rev-vdW-DF2 predicts that the reaction CH3NC(CH3)(O)NCH2* → CH3NC(CH3)O* + CH2N* on Co(0001) has a transition-state N–C bond length for the bond being broken of 1.80 Å, an imaginary frequency of the transition state (magnitude, rigid slab) of 430 1/cm, a net QTAIM charge on the adsorbate in the transition state of -1.25 e and a ΔZPE‡ (forward) of -0.03 eV.
rev-vdW-DF2 predicts that breakdown of CHNC already adsorbed on platinum (111) into CH* and CN* has a transition-state N–C bond length for the bond being broken of 1.85 Å, an imaginary frequency of the transition state (magnitude, rigid slab) of 556 1/cm, a net QTAIM charge on the adsorbate in the transition state of -0.43 e and a ΔZPE‡ (forward) of -0.07 eV.
rev-vdW-DF2 predicts that the reaction CH3N(CH)CH* → CH3NCH* + CH* on Al/Ru-terminated RuAl(110) has a transition-state N–C bond length for the bond being broken of 1.95 Å, an imaginary frequency of the transition state (magnitude, rigid slab) of 367 1/cm, a net QTAIM charge on the adsorbate in the transition state of -0.94 e and a ΔZPE‡ (forward) of -0.10 eV.